PBEsol+DMFT predicts that Co6PtGe4 (P3m1) (-3% biaxial strain in the (0001) plane) has a maximum long-time d-shell magnetic moment in the paramagnetic phase of 0.729 Bohr magnetons, a highest instantaneous on-site magnetic moment of the d electrons of 1.577 Bohr magnetons and a QP mass enhancement of 1.682.
DFT-LDA predicts that MgAg2SiTe4 (I-42m) (uniaxially strained by -0.5% along [110]) has an average electron effective mass of 0.09 mₑ.
r2SCAN+SOC predicts that AuIn2 (Fm-3m) has a density of states within about 0.2 eV of the Fermi energy of 0.327 states/eV per atom and a ⟨v_F⟩ of 11.52 10⁵ m/s.
GAM predicts that MnIr4CuGa2 (P4/mmm) has a formation energy per atom of -0.44 eV atom⁻¹.
DFT (PBEsol) gives LaYNi4Ga2 (P-6m2) an elastic constant C33 of 111.4 GPa, an elastic constant C44 of 26.22 GPa, a Poisson's ratio ν_H in the Hill approximation of 0.324, a v_L (polycrystal) of 4.419 km s⁻¹, a shear sound speed (polycrystalline) of 2.256 km s⁻¹ and a Θ_D (elastic) of 294.1 K.
PET-OMat-S (machine-learned potential) predicts that SrMgAg2In2 (P-3m1) (+0.5% isotropic strain within the (0001) plane) has a strain energy per atom of 0.468 meV atom⁻¹ and a direction-averaged in-plane stress σ_ip (positive for tension) of 0.579 GPa.
WC predicts that KFeF6 (R-3) (remark: doubtful) has an average electron effective mass of 5.58 mₑ.
DFT-LDA gives Pt2Sn3 (R-3c) (remark: doubtful: it includes the strain energy of another functional's geometry) a structural energy difference relative to the P63/mmc form of 70.18 meV atom⁻¹.
r2SCAN meta-GGA gives Pb2NiF6 (P-3m1) (constrained to the Ba2NiF6 lattice) an average electron effective mass of 1.20 mₑ.
PBEsol+DMFT predicts that Cu2CrI6 (R3) has a maximum long-time d-shell magnetic moment in the paramagnetic phase of 3.506 Bohr magnetons and a highest instantaneous on-site magnetic moment of the d electrons of 3.696 Bohr magnetons.
PET-OMat-S (machine-learned potential) predicts that WTi5Al2 (P-4m2) (remark: without LO-TO splitting) has a highest phonon wavenumber at q = 0 (without LO–TO splitting) of 305 cm⁻¹.
DFT (PBEsol) predicts that Mg2LaSmCu4 (P-6m2) (uniaxially strained by -0.5% along [0001]) (remark: doubtful) has a density of states within about 0.2 eV of the Fermi energy of 1.690 states/eV per atom.